DFT results

Tl5PS4F2 [Amm2] was studied in r2SCAN+rVV10, where its mean atomic volume equals 25.0 A^3/atom.
Within DFT-r2SCAN, Ti2Ta4V [P-1] is found to have a mean atomic volume of 17.3 A^3/atom.
Within r2SCAN+rVV10, Tl2MgU2Se6 [C2/m] is found to have a mean atomic volume of 30.2 A^3/atom.
NaCeGa4S8 [Fddd] was studied in DFT-r2SCAN, where its mean atomic volume equals 22.6 A^3/atom.